Crystal	System	Theory	Remark	Mean ICOHP of the intact back bonds to Ni before the modification (surface Al bonded to 2 Br of the added atoms) [eV]	Mean ICOHP of the intact back bonds to Ni after the modification (surface Al bonded to 2 Br of the added atoms) [eV]
NiAl(110) + 8.7 Br/nm² (adsorbed on the bare surface)	0.92 nm² supercell	r2SCAN+rVV10	from a provisional projection	-1.42	-1.32